DFT results

Crystal  Symmetry  Theory  Elastic constant C11 [GPa]  Elastic constant C12 [GPa]  Elastic constant C13 [GPa]  Elastic constant C33 [GPa]  Elastic constant C44 [GPa]
KCu3S2  R-3m  PET-OMAD-S (machine-learned potential)  -4.62  156.1  36.54  82.73  6.22
rhombohedral In3MgCd4  R-3m, No. 166  PET-OMat-S (machine-learned potential)  43.97  37.69  30.61  46.82  -13.99